Calculated properties

At the r2SCAN+rVV10 with HSE06 band edges level, a $\mathrm{B_{i}}$ center in CdMg$_{3}$Te$_{4}$ in P$\bar{4}$3m, #215 (ordered phase of the alloy, optimal growth conditions for incorporation, B chemical potential 0 eV relative to its elemental reference) (remark: a lower state may be missing; not checked against measurements) shows a formation energy at the VBM for charge state +2 of 2.16 eV, a formation energy at the VBM for charge state +1 of 2.91 eV, a formation energy at the VBM for charge state 0 of 4.57 eV, a formation energy at the VBM for charge state -1 of 6.78 eV, a formation energy at the VBM for charge state -2 of 9.53 eV and a formation energy ΔE$_{f}$ with the Fermi level at the center of the bandgap of 4.29 eV.
According to r2SCAN with HSE06 band edges, Be on Ga's site in Ga3AlP4 in P-43m (an ordered alloy, in the growth that favours it most, with chemical potentials relative to the elements of -0.23 eV for Be and -0.56 eV for Ga) (remark: not checked against measurements) has a formation energy at the VBM for charge state -1 of 1.13 eV and a formation energy ΔE$_{f}$ with the Fermi level at the center of the bandgap of -0.02 eV.
According to r2SCAN with HSE06 band edges, a $\mathrm{Ag_{Al}}$ center in Al$_{7}$BN$_{8}$ in Cm, #8 (ordered alloy, 4b site with 4 N nearest neighbors at an average distance of 1.90 Å, under the growth conditions most favorable for the defect, Δμ_Ag = 0 eV and Δμ_Al = -2.23 eV relative to the elemental phases) (remark: the host itself is unstable; the chemical potentials are unsure; an unsure finite-size correction; not checked against measurements) has a formation energy at the VBM for charge state +4 of 3.48 eV, a formation energy at the VBM for charge state +3 of 2.84 eV and a formation energy at the VBM for charge state -4 of 20.72 eV.